Calculated properties

## Li3(N2H4)(BH4)3 (P21)
r²SCAN results
calculated energy band gap: 6.51 eV

## YNi4As (Cmmm)
r²SCAN results
absorptive part of the interband relative permittivity at 0.5 eV: 94
absorptive part of the interband relative permittivity at 0.75 eV: 59
absorptive part of the interband relative permittivity at 1 eV: 41
absorptive part of the interband relative permittivity at 1.25 eV: 28
absorptive part of the interband relative permittivity at 1.5 eV: 19
absorptive part of the interband relative permittivity at 2 eV: 13

## CaZrPd6 (P4/mmm)
r²SCAN results
EFG V_zz (Ca): 0.18 ×10²¹ V/m²
quadrupole asymmetry parameter for calcium: 0.00
absolute value of the nuclear quadrupole coupling constant of calcium: 0.175 MHz
highest zero-field quadrupole resonance frequency of the Ca nuclei: 0.037 MHz
EFG V_zz (Zr): -0.47 ×10²¹ V/m²
quadrupole asymmetry parameter for zirconium: 0.00

## Ba3Cd2Sb4 (C2/m)
r2SCAN+rVV10 results
stiffness coefficient c46: 5.2 GPa